Simulation summary

Formula	Space group	Case	Theory	Remark	Result	experiment
tetragonal V5WRu4	P4/mmm, No. 123	-	BEEF-vdW	-	average DOS within approximately ±0.2 eV of the Fermi level 1.253 states/eV per atom	-
tetragonal Si5C3	I-42m, No. 121	Si_i^{0} defect, C-rich case, periodic cell with 32 atoms	SevenNet-0 (machine-learned potential)	-	formation energy E_f 3.20 eV	-
pyrite-type GeN2	Pa-3	(001) surface, 4.7 Å film	PBEsol	-	ionisation energy 5.09 eV	-
cubic PdZn3 (111)	Pm-3m, No. 221	8.8 Å thick film	r2SCAN	-	mean nearest-neighbour distance 2.638 Å; slab thickness between the outermost nuclei 6.824 Å; shortest interatomic contact 2.593 Å	-
Fe2Ge	P-62m	(10-10) surface, 11.4 Å film	r2SCAN	-	mean nearest-neighbour distance 2.443 Å; slab thickness between the outermost nuclei 10.21 Å; shortest interatomic contact 2.353 Å	-
orthorhombic Hf2TiRh2NiAl3	Amm2, No. 38	V_Al^{0} defect (4-fold site), 27-atom host supercell	r2SCAN+SOC	-	average DOS within approximately ±0.4 eV of the Fermi level 0.508 states/eV per atom	-
Ba4SeTe3	Pmmm	neutral Ba vacancy (site 3 of 3), 32-atom cell, from the pure elements	PBEsol	doubtful	formation energy E_f 6.24 eV	-
tetragonal TiRuAgAl	I-4m2, No. 119	Ru_Ag^{0} defect, 36-atom host supercell	r2SCAN+SOC	-	average DOS within approximately ±0.4 eV of the Fermi level 0.507 states/eV per atom	-
monoclinic W3Si5C8	Pm, No. 6	Sn_C defect (site 6 of 8), on 1 of 16 sublattice sites	r2SCAN+SOC	doubtful: the cells may differ in a second way, such as a distortion that only some of them made, so their differences needn't come from the stated change	average DOS within approximately ±0.4 eV of the Fermi level 0.273 states/eV per atom	-
hexagonal YbZnSn (10-10)	P63mc, No. 186	15.9 Å thick film	MACE-MPA-0 (machine-learned potential)	-	specific surface energy 1.09 J/m²	-
rhombohedral IrRh2NiAl4 (10-10)	R-3m, No. 166	4.8 Å thick film	HISS	-	average DOS within approximately ±0.2 eV of the Fermi level 0.329 states/eV per atom	-
tetragonal Cu2Ge	P4/nmm, No. 129	Ge_i^{0} defect, 24-atom host supercell	r2SCAN+D3(BJ)-ATM	-	average DOS within approximately ±0.4 eV of the Fermi level 0.278 states/eV per atom	-
Mg3Pd	-	(11-20)-cut slab, about 12 Å thick, with cadmium in place of the outermost magnesium	PBEsol	-	mean nearest-neighbour distance 2.670 Å; thickness excluding van der Waals radii 9.387 Å; nearest-neighbour separation between a substitutional atom and the host film 2.733 Å	-
trigonal NaCuBrI (11-20)	P3m1, No. 156	4.3 Å thick film	BEEF-vdW	-	theoretical direct gap E_g,dir 2.167 eV	-
cubic IrGe2 (110)	Fm-3m, No. 225	16.7 Å thick film	WC	-	average DOS within approximately ±0.2 eV of the Fermi level 0.441 states/eV per atom	-
orthorhombic ordered Sn0.25Ge0.375Si0.375	Amm2, No. 38	Al_Sn defect, on 1 of 8 sublattice sites	PBEsol	-	substitutional energy 0.20 eV	-
WC-type molybdenum monocarbide	-	Sb_Mo defect, on 1 of 18 sublattice sites	HSE06	-	average DOS within approximately ±0.4 eV of the Fermi level 0.197 states/eV per atom	-
hexagonal HfAuAl (10-10)	P-62m, No. 189	5.8 Å thick film	PBEsol	-	average DOS within approximately ±0.2 eV of the Fermi level 0.961 states/eV per atom	-
orthorhombic Nb2Tl5S4Br9	Immm, No. 71	-	HSE06	-	a-axis lattice constant 7.384 Å; lattice parameter b 10.33 Å; cell parameter along the c axis 16.21 Å	-
monoclinic Cd5Hg3Se4Te4	Pm, No. 6	Zn_Hg defect (site 1 of 3), on 1 of 6 sublattice sites	r2SCAN	-	substitutional energy -0.86 eV	-
Ta2O5	Cmmm	-	PBEsol	-	theoretical maximum gap around the Fermi energy 2.105 eV; theoretical HOMO-LUMO energy gap ΔE_HL 2.105 eV	Ta2O5 (phase not stated): band gap 3.85 eV (crystalline)
monoclinic In3Ga2AlN3As3	Cm, No. 8	-	HSE06	doubtful: it includes the strain energy of another functional's geometry	energy relative to the composition-weighted average of Ga5AlN3As3 and In5AlN3As3 in their P31m forms -90.48 meV/atom	-
monoclinic YLuBiSbO8	C2, No. 5	-	PBEsol	-	cell volume per atom 12.5 A^3/atom	-
tetragonal Fe2PtNiN	P4/mmm, No. 123	Ru_Fe defect, on 1 of 12 sublattice sites	BEEF-vdW	-	average DOS within approximately ±0.4 eV of the Fermi level 0.899 states/eV per atom; spin polarization ratio near the Fermi energy -50.67 %; total spin magnetic moment of the cell 35.56 μB; maximum spin magnetic moment on a single atom 2.700 μB	-